Calculated properties

InMe3 adsorbed on amorphous SiO2 with 4.1 Si-CH3 per nm², coverage 0.69 per nm², reacted: split into InC2H6 (on O) and CH3 (on Si), 1 In-C bond opened by r2SCAN+rVV10 (remark: not checked against measurements; one small patch, and a learned potential made the glass; other products may be lower) → reactive chemisorption energy, gas-phase reference (negative = exothermic) -1.66 eV